Computed values

We ran r2SCAN+rVV10 on tetradymite-type Sb₂SeTe₂ (R3̄m) (strained +6.75% in shear between [11̄00] and [0001]) and found that its energy relative to the unstrained structure is 5.136 meV atom⁻¹ and its shearing stress is 0.574 GPa.
We ran DFT-HSE06 on Lu₂Zr₂Se₇ (Fd3̄m) and found that its crystallographic density Dx is 6.164 g/cc, its mean nearest-neighbor separation is 2.719 angstrom, its a-axis lattice constant is 13.27 angstrom and its mean first-shell distance ⟨R⟩ for the Se site is 2.714 angstrom.